Computed values

dielectric-dependent r2SCAN hybrid on r2SCAN geometries run on AlAs [F4̄3m, no. 216], interstitial-type Frank partial dislocation, partial with b = 1/3⟨111⟩ bounding a (111) stacking fault, ξ ∥ ⟨110⟩, lowest-energy core of those found, dipole supercell with cores 19 Å apart (remark: not checked against measurements; the cell has little or no gap, so it may not be converged; a split core, whose energy depends on the cell) finished: average line energy of the Al- and As-terminated dislocation cores, sum of core, elastic strain and fault terms = 1.073 eV/Å
dielectric-dependent r2SCAN hybrid on r2SCAN geometries run on SiC [F-43m], perfect screw dislocation, Burgers vector 1/2⟨110⟩, line along ⟨110⟩, core structure: glide set, reconstructed with a double period, dipole array with cores 15 Å apart (remark: not checked against measurements) finished: E/L (core + elastic) = 2.067 eV/Å
dielectric-dependent r2SCAN hybrid on r2SCAN geometries run on C [Fd3̄m, no. 227], full screw dislocation, Burgers vector b = 1/2⟨110⟩, ξ = ⟨110⟩, lowest-energy core configuration among those tried, dipole supercell, d_core–core = 10 Å (remark: not checked against measurements; a split core, whose energy depends on the cell; the lowest structure's cores lie off even spacing, which raises its energy a little) finished: E/L (core + elastic) = 3.227 eV/Å
dielectric-dependent r2SCAN hybrid on r2SCAN geometries run on GaN [P6₃mc, no. 186], basal-plane full screw dislocation, Burgers vector 1/3⟨11-20⟩, line along ⟨11-20⟩, core structure: glide set, reconstructed with a double period, dipole array with cores 16 Å apart (remark: not checked against measurements) finished: E/L (core + elastic) = 1.685 eV/Å
dielectric-dependent r2SCAN hybrid on r2SCAN geometries run on BAs [F-43m], perfect screw dislocation, Burgers vector 1/2⟨110⟩, line along ⟨110⟩, core structure: glide set, reconstructed with a double period, dipole array with cores 17 Å apart (remark: not checked against measurements) finished: E/L (core + elastic) = 1.511 eV/Å
GGA-PBEsol run on Ag [Fm3̄m, no. 225], 90° (edge) 1/2⟨110⟩ dislocation, b = 1/2⟨110⟩, line direction ⟨112⟩, slip plane (111), periodic dislocation dipole, core separation 25 Å (remark: not checked against measurements) finished: E/L (core + elastic) = 0.463 eV/Å, prelogarithmic factor Kb²/4π = 0.230 eV/Å, dislocation excess volume per unit length = 3.5 Å³/Å
HSE06 on r2SCAN geometries run on GaP [F4̄3m, no. 216], full screw dislocation, Burgers vector 1/2⟨110⟩, line along ⟨110⟩, core structure: glide set, reconstructed with a double period, dipole array with cores 19 Å apart (remark: not checked against measurements) finished: E/L (core + elastic) = 0.896 eV/Å
r2SCAN on PBEsol geometries run on Nb [Im3̄m, no. 229], 1/2⟨111⟩ mixed dislocation with a character angle of 71°, b = 1/2⟨111⟩, line direction ⟨111⟩, slip plane (110), periodic dislocation dipole, core separation 23 Å (remark: not checked against measurements) finished: E/L (core + elastic) = 0.570 eV/Å
HSE06 on r2SCAN geometries run on InN [P63mc], threading mixed (a+c) dislocation, Burgers vector 1/3⟨11-23⟩, line along [0001], glide plane (1-100), lowest core structure found, dipole array with cores 19 Å apart (remark: not checked against measurements; the cell has little or no gap, so it may not be converged; the lowest core is split in two, so its energy depends on the cell) finished: E_core + Eel per unit length, mean of two different cores = 2.619 eV/Å
HSE06 on r2SCAN geometries run on Ge [Fd3̄m, no. 227], 90° Shockley partials, Burgers vector 1/6⟨112⟩, line along ⟨110⟩, glide plane (111), core structure: glide set, with the double-period reconstruction, dipole array with cores 20 Å apart (remark: not checked against measurements) finished: E_core + Eel + ESF per unit length of dislocation = 0.484 eV/Å
HSE06 on r2SCAN geometries run on BN [F4̄3m, no. 216], 90° Shockley partials, slip vector 1/6⟨112⟩ on (111), dislocation line ∥ ⟨110⟩, minimum-energy core of those found, 12 Å between the two cores of the dipole (remark: not checked against measurements; a split core, whose energy depends on the cell) finished: average line energy of the B- and N-terminated dislocation cores, sum of core, elastic strain and fault terms = 2.244 eV/Å
RPBE on PBEsol geometries run on W [Im3̄m, no. 229], edge dislocation with a ⟨100⟩ Burgers vector, Burgers vector b = ⟨100⟩, line direction ξ = ⟨011⟩, glide on (011), dipole supercell, d_core–core = 20 Å (remark: not checked against measurements) finished: E/L (core + elastic) = 2.831 eV/Å
HSE06 on r2SCAN geometries run on AlSb [F4̄3m, no. 216], full screw dislocation, Burgers vector 1/2⟨110⟩, line along ⟨110⟩, core structure: glide set, reconstructed with a double period, dipole array with cores 21 Å apart (remark: not checked against measurements) finished: E/L (core + elastic) = 0.667 eV/Å
HSE06 on r2SCAN geometries run on AlN [P6₃mc, no. 186], threading edge dislocation (TED), 1/3⟨11-20⟩(11̄00) slip system, dislocation line along [0001], lowest-energy core configuration found, dipole supercell with cores 16 Å apart (remark: not checked against measurements) finished: E_core + Eel per unit length, mean of two different cores = 2.675 eV/Å
dielectric-dependent r2SCAN hybrid on r2SCAN geometries run on BP [F4̄3m, no. 216], full screw dislocation, Burgers vector 1/2⟨110⟩, line along ⟨110⟩, core structure: glide set, reconstructed with a double period, dipole array with cores 16 Å apart (remark: not checked against measurements) finished: E/L (core + elastic) = 1.759 eV/Å
HSE06 on r2SCAN geometries run on ZnS [F-43m], perfect screw dislocation, Burgers vector 1/2⟨110⟩, line along ⟨110⟩, core structure: shuffle set, in the middle of a six-membered ring, dipole array with cores 19 Å apart (remark: not checked against measurements) finished: E/L (core + elastic) = 0.588 eV/Å